{"compound": "AgNi2La2", "space_group": "Cmmm", "method": "r²SCAN", "elastic shear modulus [GPa]": 17.8, "modulus of elasticity [GPa]": 48.8, "negative ratio of transverse to axial strain": 0.37, "volumetric mass density [g/cm^3]": 7.61, "B [GPa]": 64.4, "universal anisotropy": 0.14}
{"compound": "Ni6WSb", "space_group": "Pmm2", "method": "r²SCAN", "elastic shear modulus [GPa]": 80.3, "modulus of elasticity [GPa]": 215, "negative ratio of transverse to axial strain": 0.34, "volumetric mass density [g/cm^3]": 11.4, "B [GPa]": 226, "universal anisotropy": 0.34}
{"compound": "double perovskite UNiSr2O6", "method": "r2SCAN+U", "elastic shear modulus [GPa]": 52.9, "modulus of elasticity [GPa]": 140, "negative ratio of transverse to axial strain": 0.32, "volumetric mass density [g/cm^3]": 6.92, "B [GPa]": 130, "universal anisotropy": 0.05}
{"compound": "Ca2Sr3P3", "space_group": "P6_3/mcm", "method": "r2SCAN+rVV10", "elastic shear modulus [GPa]": 27.3, "modulus of elasticity [GPa]": 68.3, "negative ratio of transverse to axial strain": 0.25, "volumetric mass density [g/cm^3]": 3.32, "B [GPa]": 43.8, "universal anisotropy": 0.67}